First-principles data

Task: estimate the HSE06 on r2SCAN+rVV10 geometries result for monolayer α-In2Se3 (in a form with sixfold metals and the middle anion centred (AbCaB), on the polar form's lattice) (remark: not checked against measurements).
Answer: energy relative to the polar phase 198.87 meV per 5-atom cell

Task: estimate the r2SCAN+rVV10 result for an α-In2Se3-type monolayer of In2S3 (at +2% biaxial strain, in a form with sixfold metals and the middle anion moved along a lattice vector, on the polar form's lattice) (remark: not checked against measurements).
Answer: energy relative to the polar phase 31.67 meV per 5-atom cell

Task: estimate the PBEsol result for an α-In2Se3-type monolayer of Ga2Se3 (at -4% biaxial strain, in a form with sixfold metals and the middle anion moved towards a lower metal, on the polar form's lattice) (remark: not checked against measurements; the gap closes away from the polar form, so it's sensitive to the k-mesh).
Answer: energy relative to the polar phase 40.11 meV per 5-atom cell

Task: estimate the r2SCAN result for an α-In2Se3-type monolayer of Ga2S3 (at +4% biaxial strain, in a form that is polar, but stacked as AbBaC, on the polar form's lattice) (remark: not checked against measurements).
Answer: energy relative to the polar phase 3.21 meV per 5-atom cell